Simulation summary

At the HSE06 level, Zr$_8$O$_2$N$_3$ [R$\bar{3}$m] shows a formation energy per atom of -1.7 eV per atom.
According to G₀W₀@r²SCAN, Tl2Hf(BO3)2 [R-3m] has a one-shot GW band gap of 5.56 eV.
At the HSE06 level, manganese platinum oxide (MnPtO$_4$) [P2$_1$/c] shows a calculated band gap of 1.6 eV.
At the r²SCAN+rVV10 level, the (110) surface of Pb3SnTe4 [P4/mmm] shows an ionization potential (IP) of 4.5 eV.
According to r2SCAN, hafnium molybdenum nitride (HfMoN$_2$) [Pmmn] has a mass density of 11.73 g/cm3, a ΔE vs. competing phases of 96 meV atom⁻¹, a cohesive energy of the solid of 6.57 eV per atom and a total DOS at the Fermi energy of 0.13 per eV per atom.
According to r2SCAN, Mn5Co24 [I-43m] has a formation energy per atom of -0.1 eV per atom.
At the r²SCAN+rVV10 level, the (001) face of Sr$_2$YSbO$_6$ [P2$_1$/c] (remark: from the mean of two faces 1.2 eV apart; about 1.5 eV more on a face of like energy) shows a depth of the conduction band minimum below the vacuum level in semilocal DFT of 0.46 eV and an IE (semilocal DFT) of 5.29 eV.
According to r²SCAN+rVV10, MnRhAl2 [P4/mmm] has a mean atomic volume of 13 Å^3/atom.
According to r²SCAN+rVV10, SrAu$_3$ intermetallic [Pnma] has a formation energy per atom of -0.6 eV per atom.
According to HSE06, ZnGe$_2$O$_5$ [Cmcm] has a formation energy per atom of -1.6 eV per atom.
According to r2SCAN, the (10$\bar{1}$0) face of lithium gallium germanide (LiGaGe) [P6$_3$mc] has a surface energy per unit area of 0.8 J m-2.
According to the study of a defect (r²SCAN+rVV10, against HSE06's band edges), interstitial I in In7Te10 [R32] has an E$_f$(defect) at E$_F$ = (E$_V$ + E$_C$)/2 for the most favorable chemical potentials of 1.40 eV and an interstitial formation energy at mid-gap (elemental reference) of 0.34 eV.
At the PBE0 level, Bi3Al5O12 [Ia-3d] shows a calculated band gap of 5.1 eV.
At the r²SCAN+rVV10 level, RbMo3Te3 [P63/m] shows an elongation ratio of the Wulff shape of 3.31, a particle flatness (Wulff model) of 1, a Wulff-averaged surface energy of 0.375 J m-2, a formation energy of a 5 nm nanoparticle of -0.488 eV per atom and an ECS sphericity of 0.79.
At the r²SCAN+rVV10 level, K$_2$Ba$_2$Pt intermetallic [P$\bar{3}$m1] shows a magnetic moment per atom of 0.0 μB/atom.
According to r2SCAN, zirconium bismuth nitride (Zr$_3$BiN) [Cmcm] has an elastic shear modulus of 53 GPa and an elastic modulus (E) of 141 GPa.